DFT results

formula & case & theory & remark & E$_{seg}$ at the most favorable segregation site, relative to a substitutional site in bulk Mo (negative if bound) [eV] \\
\hline
Sn segregated at the Σ5 (210)[001] symmetric tilt grain boundary in bcc Mo & one solute atom per 0.89 nm² & PBEsol & the same calculation in r2SCAN missed its lab check & -0.86 \\